Simulation summary

CHF3/fluorinated α-Al2O3(0001) (15.3 bridging F nm⁻²), non-dissociative adsorption, θ = 0.73 nm⁻² by r2SCAN+rVV10 → Bader net charge on the adsorbed molecule or its fragments 0.00 e, adsorption-induced vacuum level shift 0.31 eV
TaF5 adsorbed on the clean, buckled-dimer Ge(100)-p(2×2) surface, non-dissociative adsorption, θ = 0.78 nm⁻² by r2SCAN+rVV10 → Bader net charge on the adsorbed molecule or its fragments -0.34 e, adsorption-induced vacuum level shift 0.40 eV
BF3 adsorption on OH- and H-covered Si(100)-2×1, one OH and one H per dimer, all OH on the same side of the row, non-dissociative adsorption, θ = 0.85 nm⁻² by r2SCAN+rVV10 (remark: some Bader basins are ill defined) → Bader net charge on the adsorbed molecule or its fragments -0.08 e
octafluorocyclobutane adsorbed on α-cristobalite SiO2(101) with 4.9 single silanols per nm², non-dissociative adsorption, θ = 0.61 nm⁻² by r2SCAN+rVV10 → Bader net charge on the adsorbed molecule or its fragments -0.03 e, adsorption-induced vacuum level shift -0.06 eV
CH4 adsorbed on hydroxylated β-Ga2O3(010), with 5.8 terminal OH and 5.8 bridging OH per nm², coverage 0.73 per nm², intact by r2SCAN+rVV10 → Bader net charge on the adsorbed molecule or its fragments 0.00 e, adsorption-induced vacuum level shift -0.03 eV
AlMe2Cl adsorbed on hydroxylated monoclinic ZrO2(001), with 7.5 bridging OH per nm², non-dissociative adsorption, θ = 0.93 nm⁻² by r2SCAN+rVV10 → Bader net charge on the adsorbed molecule or its fragments 0.08 e, adsorption-induced vacuum level shift 0.31 eV
SiMeCl3 adsorbed on Si0.5Ge0.5(100)-(2×1), with one H on each dimer atom, coverage 0.82 per nm², intact by r2SCAN+rVV10 (remark: one random arrangement of the alloy) → Bader net charge on the adsorbed molecule or its fragments -0.02 e, adsorption-induced vacuum level shift -0.31 eV
NbH2* on Si-terminated NbSi2(10-12) by rev-vdW-DF2 (remark: the surface itself rearranges) → net adsorbate charge (Bader partitioning of the electron density) -0.15 e, work function change upon adsorption at one adsorbate per 1.53 nm² -0.31 eV, maximum harmonic vibrational wavenumber of the adsorbate 1237 cm-1
Al(CH2CHCH2)(N(CH3)2) on the Al/Rh termination of RhAl(110) by rev-vdW-DF2 → net adsorbate charge (Bader partitioning of the electron density) 0.50 e, work function change upon adsorption at one adsorbate per 1.01 nm² -1.14 eV, maximum harmonic vibrational wavenumber of the adsorbate 3081 cm-1
NEt3 adsorbed on bare Cu(111), non-dissociative adsorption, θ = 1.14 nm⁻² by r2SCAN+rVV10 → Bader net charge on the adsorbed molecule or its fragments 0.11 e, change in work function on adsorption (ΔΦ) -1.09 eV
C adatom on W(110) by rev-vdW-DF2 → net adsorbate charge (Bader partitioning of the electron density) -1.44 e, work function change upon adsorption at one adsorbate per 1.14 nm² 0.02 eV, maximum harmonic vibrational wavenumber of the adsorbate 825 cm-1
Zr(NMe2)4 adsorbed on bare rutile TiO2(110), non-dissociative adsorption, θ = 0.87 nm⁻² by r2SCAN+rVV10 (remark: partly dissociated, with a bond stretched by over 18%; the gap nearly closes, so it's sensitive to the cell and method; at best metastable, as a reacted form is lower in r2SCAN+rVV10) → Bader net charge on the adsorbed molecule or its fragments 0.43 e, adsorption-induced vacuum level shift -1.03 eV
H adatom on Ir(111) precovered with 5.8 NH per nm², in-plane cell area 1.03 nm² by rev-vdW-DF2 → net adsorbate charge (Bader partitioning of the electron density) -0.12 e, ΔΦ_ads 0.02 eV, maximum harmonic vibrational wavenumber of the adsorbate 2077 cm-1
HF* on Al-terminated θ-CuAl2(001) with 10.9 F* per nm² already present, in-plane cell area 1.46 nm² by rev-vdW-DF2 (remark: the surface itself rearranges; the layer rearranges into a lower form than its reference; the layer has a lower arrangement that the search missed; the search may have missed a lower arrangement of the layer; may include a further rebuilding of the surface) → net adsorbate charge (Bader partitioning of the electron density) -0.10 e, ΔΦ_ads -0.21 eV, maximum harmonic vibrational wavenumber of the adsorbate 1953 cm-1
adsorbed H2 on Ru(0001) with preadsorbed I at 5.9 atoms/nm², in-plane cell area 1.02 nm² by rev-vdW-DF2 → net adsorbate charge (Bader partitioning of the electron density) -0.03 e, ΔΦ_ads -0.05 eV, maximum harmonic vibrational wavenumber of the adsorbate 2571 cm-1
CCHCHC on a C54 TiSi2(131) surface terminated by both Si and Ti atoms (indexed with a < b < c) by rev-vdW-DF2 → net adsorbate charge (Bader partitioning of the electron density) -2.90 e, work function change upon adsorption at one adsorbate per 1.11 nm² -0.07 eV, maximum harmonic vibrational wavenumber of the adsorbate 3022 cm-1
SiH4 adsorbate on a clean GaP(110) substrate, non-dissociative adsorption, θ = 0.80 nm⁻² by r2SCAN+rVV10 → Bader net charge on the adsorbed molecule or its fragments 0.02 e, adsorption-induced vacuum level shift -0.31 eV
CHOH(ads) on Rh(211) by rev-vdW-DF2 (remark: some starts fell apart, so it may be short-lived) → net adsorbate charge (Bader partitioning of the electron density) -0.07 e, work function change upon adsorption at one adsorbate per 1.07 nm² 0.02 eV, maximum harmonic vibrational wavenumber of the adsorbate 3261 cm-1
atomic Si adsorbed on Mo(110) by rev-vdW-DF2 → net adsorbate charge (Bader partitioning of the electron density) -0.31 e, work function change upon adsorption at one adsorbate per 1.12 nm² 0.05 eV, maximum harmonic vibrational wavenumber of the adsorbate 319 cm-1
cyclo-CH(SiCl)CHCHCHCH/CoSi(100) (Co/Si termination) by rev-vdW-DF2 → net adsorbate charge (Bader partitioning of the electron density) -0.11 e, work function change upon adsorption at one adsorbate per 1.17 nm² -0.35 eV, maximum harmonic vibrational wavenumber of the adsorbate 3124 cm-1
atomic H adsorbed on GaN(0001), with three Cl for every four top Ga atoms, coverage 0.95 per nm² by r2SCAN+rVV10 (remark: the slab has an unscreened polarization field; a bond of the surface opens) → Bader net charge on the adsorbed molecule or its fragments 0.28 e, adsorption-induced vacuum level shift 0.04 eV, absolute Hirshfeld spin moment of the adsorbate 0.04 μB
cyclo[CH(SiH2)CHCHCHCH] adsorbed on the Si-terminated (112) surface of tetragonal MoSi2 by rev-vdW-DF2 (remark: the surface itself rearranges; some starts fell apart, so it may be short-lived) → net adsorbate charge (Bader partitioning of the electron density) -2.30 e, work function change upon adsorption at one adsorbate per 1.24 nm² -0.33 eV, maximum harmonic vibrational wavenumber of the adsorbate 2969 cm-1
Ir(CH2CCH2) adsorbed on Si-terminated IrSi(011) (axes b < a < c) by rev-vdW-DF2 → net adsorbate charge (Bader partitioning of the electron density) -1.32 e, work function change upon adsorption at one adsorbate per 1.57 nm² -0.28 eV, maximum harmonic vibrational wavenumber of the adsorbate 3053 cm-1
SiN(C(CH3)(NCH3))(CH3) on the NiSi(111) surface terminated by both Ni and Si by rev-vdW-DF2 → net adsorbate charge (Bader partitioning of the electron density) -0.31 e, work function change upon adsorption at one adsorbate per 1.16 nm² -1.59 eV, maximum harmonic vibrational wavenumber of the adsorbate 3072 cm-1